First-principles data

Task: estimate the DFT (r2SCAN) result for hexagonal Co₆NbTa in No. 187 (+1.2% uniaxial strain along [0001]).
Answer: mean density of states in a window of roughly ±0.2 eV centred on EF 0.839 states/eV per atom, energy difference ΔE with respect to the unstrained lattice 1.987 meV/atom and σ_uniaxial (tensile > 0) 4.769 GPa

Q: What does rev-vdW-DF2 give for trigonal WTaS₃Te in No. 156?
A: The mean density of states in a window of roughly ±0.2 eV centred on EF is 0.456 states/eV per atom.

Q: What does WC give for cubic Al₂W in No. 225 (on the lattice of TaAl2)?
A: The mean density of states in a window of roughly ±0.2 eV centred on EF is 1.236 states/eV per atom and the Fermi-surface average of vF is 3.369 10⁵ m/s.

Task: estimate the WC result for MgSiAs2 in R-3m (+1% biaxial strain in the (0001) plane).
Answer: mean density of states in a window of roughly ±0.2 eV centred on EF 0.432 states/eV per atom and Fermi-surface average of vF 6.196 10⁵ m/s

Task: estimate the DFT (r2SCAN) result for orthorhombic TaGeSi in No. 43 (+1.5% uniaxial strain along [100], other dimensions held).
Answer: mean density of states in a window of roughly ±0.2 eV centred on EF 0.262 states/eV per atom, energy difference ΔE with respect to the unstrained lattice 3.888 meV/atom and σ_uniaxial (tensile > 0) 5.412 GPa

Task: estimate the DFT-PBE result for tetragonal ZnTi₂ in No. 139 (on the lattice of Hf2Zn).
Answer: mean density of states in a window of roughly ±0.2 eV centred on EF 1.083 states/eV per atom, Fermi-surface average of vF 2.414 10⁵ m/s, G_Hill 35.05 GPa, Hill-averaged Young's modulus 82.15 GPa, elastic modulus C11 86.11 GPa and elastic modulus C12 10.96 GPa

Task: estimate the DFT (r2SCAN) result for orthorhombic Nb₂ZrHfN₄ in No. 25 (+2% biaxial strain in the (001) plane).
Answer: mean density of states in a window of roughly ±0.2 eV centred on EF 0.421 states/eV per atom, energy difference ΔE with respect to the unstrained lattice 16.61 meV/atom and ⟨σ∥⟩ (tension positive) 11.70 GPa

Task: estimate the DFT-PBEsol result for cubic BiRbO₃ in No. 221.
Answer: mean density of states in a window of roughly ±0.2 eV centred on EF 0.412 states/eV per atom, G_Hill 72.53 GPa, Hill-averaged Young's modulus 172.7 GPa, elastic modulus C11 231.0 GPa, elastic modulus C12 24.05 GPa and elastic modulus C44 56.99 GPa

Task: estimate the optB88-vdW result for orthorhombic Si₂CSn in No. 25 (at 2.5 GPa).
Answer: mean density of states in a window of roughly ±0.2 eV centred on EF 0.258 states/eV per atom and Fermi-surface average of vF 8.203 10⁵ m/s

Q: What does DFT (LDA) give for hexagonal TiSeTe in No. 187?
A: The mean density of states in a window of roughly ±0.2 eV centred on EF is 0.627 states/eV per atom.

Q: What does WC give for Cu2PbNP in P4/mmm (at 4 GPa)?
A: The mean density of states in a window of roughly ±0.2 eV centred on EF is 0.539 states/eV per atom.

Q: What does DFT (r2SCAN) give for MgCu4Sn in F-43m (-2% uniaxial strain along [110])?
A: The mean density of states in a window of roughly ±0.2 eV centred on EF is 0.144 states/eV per atom, the energy difference ΔE with respect to the unstrained lattice is 3.382 meV/atom and the σ_uniaxial (tensile > 0) is -3.630 GPa.